Calculations on Sn solute in VN [P-6m2] (rich limits from the elemental reference phases or the onset of spontaneous vacancy formation, neglecting secondary compound phases) with optB86b-vdW on r2SCAN geometries (remark: not checked against measurements) yield an equilibrium activation energy of diffusion as an interstitial, from its most stable site (V-rich) of 10.79 eV and an equilibrium activation energy of diffusion as an interstitial, from its most stable site (N-rich) of 13.52 eV.
Calculations on Ge solute in NbSi<sub>2</sub> [P6<sub>2</sub>22] (rich limits from the elemental reference phases or the onset of spontaneous vacancy formation, neglecting secondary compound phases) with PBEsol on r2SCAN geometries (remark: not checked against measurements) yield an equilibrium activation energy of diffusion as an interstitial, from its most stable site (Nb-rich) of 4.97 eV and an equilibrium activation energy of diffusion as an interstitial, from its most stable site (Si-rich) of 3.99 eV.
Calculations on W solute in ZrSi<sub>2</sub> [Cmcm] (rich limits from the elemental reference phases or the onset of spontaneous vacancy formation, neglecting secondary compound phases) with RPBE on r2SCAN geometries (remark: not checked against measurements) yield an equilibrium activation energy of diffusion as an interstitial, from its most stable site (Zr-rich) of 3.60 eV and an equilibrium activation energy of diffusion as an interstitial, from its most stable site (Si-rich) of 4.23 eV.
With optB86b-vdW on r2SCAN geometries, we obtain for Zn solute in MoP [P-6m2] (rich limits from the elemental reference phases or the onset of spontaneous vacancy formation, neglecting secondary compound phases) (remark: not checked against measurements) an equilibrium activation energy of diffusion as an interstitial, from its most stable site (Mo-rich) of 5.34 eV and an equilibrium activation energy of diffusion as an interstitial, from its most stable site (P-rich) of 4.67 eV.
Calculations on In solute in TiB<sub>2</sub> [P6/mmm] (rich limits from the elemental reference phases or the onset of spontaneous vacancy formation, neglecting secondary compound phases) with optB86b-vdW on r2SCAN geometries (remark: not checked against measurements; may not be converged with the cell's size; this route is in doubt) yield an equilibrium activation energy of diffusion as an interstitial, from its most stable site (Ti-rich) of 9.86 eV and an equilibrium activation energy of diffusion as an interstitial, from its most stable site (B-rich) of 13.15 eV.
With optB86b-vdW on r2SCAN geometries, we obtain for Ru solute in Ta<sub>4</sub>N<sub>5</sub> [I4/m] (rich limits from the elemental reference phases or the onset of spontaneous vacancy formation, neglecting secondary compound phases) (remark: not checked against measurements; this route is in doubt) an equilibrium activation energy of diffusion as an interstitial, from its most stable site (Ta-rich) of 5.64 eV and an equilibrium activation energy of diffusion as an interstitial, from its most stable site (N-rich) of 6.15 eV.
With RPBE on r2SCAN geometries, we obtain for Sb solute in RhSi [Pnma] (rich limits from the elemental reference phases or the onset of spontaneous vacancy formation, neglecting secondary compound phases) (remark: not checked against measurements) an equilibrium activation energy of diffusion as an interstitial, from its most stable site (Rh-rich) of 6.03 eV and an equilibrium activation energy of diffusion as an interstitial, from its most stable site (Si-rich) of 4.45 eV.
With RPBE on r2SCAN geometries, we obtain for dissolved Li in W2C [P-31m] (rich limits set by the pure elements or spontaneous vacancies, ignoring other compounds) (remark: not checked against measurements) an equilibrium activation energy of diffusion as an interstitial, from its most stable site (W-rich) of 4.66 eV and an equilibrium activation energy of diffusion as an interstitial, from its most stable site (C-rich) of 4.72 eV.
Calculations on Ag solute in NbN [P-6m2] (rich limits from the elemental reference phases or the onset of spontaneous vacancy formation, neglecting secondary compound phases) with optB86b-vdW on r2SCAN geometries (remark: not checked against measurements; a lower, disordered structure isn't counted; this route is in doubt) yield an equilibrium activation energy of diffusion as an interstitial, from its most stable site (Nb-rich) of 9.76 eV and an equilibrium activation energy of diffusion as an interstitial, from its most stable site (N-rich) of 12.43 eV.
Calculations on Na solute in WN [Pm-3m] (rich limits from the elemental reference phases or the onset of spontaneous vacancy formation, neglecting secondary compound phases) with PBEsol on r2SCAN geometries (remark: not checked against measurements) yield an equilibrium activation energy of diffusion as an interstitial, from its most stable site (W-rich) of 6.94 eV and an equilibrium activation energy of diffusion as an interstitial, from its most stable site (N-rich) of 6.94 eV.
With RPBE on r2SCAN geometries, we obtain for Cu solute in Mo<sub>3</sub>Si [Pm-3n] (rich limits from the elemental reference phases or the onset of spontaneous vacancy formation, neglecting secondary compound phases) (remark: not checked against measurements) an equilibrium activation energy of diffusion as an interstitial, from its most stable site (Mo-rich) of 5.80 eV and an equilibrium activation energy of diffusion as an interstitial, from its most stable site (Si-rich) of 4.58 eV.
With optB86b-vdW on r2SCAN geometries, we obtain for Ta solute in Pd<sub>2</sub>Si [P-62m] (rich limits from the elemental reference phases or the onset of spontaneous vacancy formation, neglecting secondary compound phases) (remark: not checked against measurements) an equilibrium activation energy of diffusion as an interstitial, from its most stable site (Pd-rich) of 4.12 eV and an equilibrium activation energy of diffusion as an interstitial, from its most stable site (Si-rich) of 3.65 eV.